First-principles data

Task: estimate the r2SCAN ΔSCF on r2SCAN+rVV10 geometries result for a surface Hf atom (bonded to 6 O, and to O of the adsorbate; 1.2 Å below the adsorbate-free surface's top heavy atom) beside adsorbed atomic O on HfO2(001) (monoclinic, clean surface) (at a coverage of 0.95/nm²) (remark: its lab check passed, but had no case like this; the surface is metastable, as it has a lower form; less sure for a transition metal in a compound).
Answer: core-level Hf 4f7/2 binding-energy shift (relative to the substrate's own line) -0.02 eV, initial-state part of the Hf 4f7/2 shift (relative to the substrate's own line) -0.21 eV and final-state (screening) part of the Hf 4f7/2 shift (relative to the substrate's own line) 0.19 eV